Simulation summary

Formula & Symmetry & Case & Theory & Result \\
\hline
KBiP2S7 & P21/c & (110) surface, ending in S over S & r²SCAN+rVV10 & scalar surface stress ½ Tr f (positive if tensile) 0.1 N/m \\
α-TeO2 & P41212 & Cl on O's site, in the growth that favours it most & r²SCAN with HSE06 band edges & formation energy ΔE$_f$ with the Fermi level at the center of the bandgap 1.44 eV \\